Simulation summary

Within r2SCAN+rVV10, triclinic TiSiSe3 (P-1) is found to have a net magnetization of 0.00 μ_B/atom.
Within r2SCAN+U, triclinic Mn3TaO6 (P1) is found to have a heat of formation of -2.45 eV atom⁻¹.
BaSrMo2O8 (P-3m1) was studied in HSE06, where its heat of formation equals -2.52 eV atom⁻¹.
Within r²SCAN, LaFe5O12 (P-31m) is found to have a heat of formation of -1.72 eV atom⁻¹.
rhombohedral Al3O4Cl (R-3) was studied in r2SCAN+rVV10, where its net magnetization equals 0.00 μ_B/atom.
Within r2SCAN+U, corundum-type Mn2O3 (R-3c) is found to have a net magnetization of 1.60 μ_B/atom.
SrTaSbO6 (P312) was studied in r²SCAN, where its average volume per atom equals 14.5 Å³/atom.
Within HSE06, tetragonal TlGa4P5 (I-4) is found to have a calculated bandgap energy of 2.10 eV.
Within r2SCAN+U, orthorhombic TaVO5 (Pnma) is found to have a bulk modulus B_0 of 124 GPa.
Within r2SCAN+rVV10, Mn2O(PO4) (C2/c) is found to have an average volume per atom of 11.3 Å³/atom.
MgNi2Si2 (I4/mmm) was studied in r²SCAN, where its density equals 4.75 g/cm³, its signed distance to the hull of all other phases (positive above) equals 51 meV/atom, its atomisation energy per atom equals 4.47 eV atom⁻¹ and its electronic density of states at the Fermi level N(E_F) equals 0.47 per eV per atom.
hexagonal SrTa4O11 (P6_322) was studied in HSE06, where its calculated bandgap energy equals 5.12 eV.
monoclinic HgBrCl (P2_1/c) was studied in r2SCAN+rVV10, where its net magnetization equals 0.00 μ_B/atom.
tetragonal Ba3MoTc2O9 (P4/mmm) was studied in r2SCAN+U, where its heat of formation equals -2.54 eV atom⁻¹.
Within r²SCAN, orthorhombic NiPd2Te2 (Ibam) is found to have a net magnetization of 0.00 μ_B/atom.
Within rev-vdW-DF2, yellow HgI2 (Cmc2_1) is found to have a heat of formation of -0.24 eV atom⁻¹. Measurements on HgI2 (Cmc21) find a formation enthalpy of -24.6 kcal/mol (yellow, 298 K).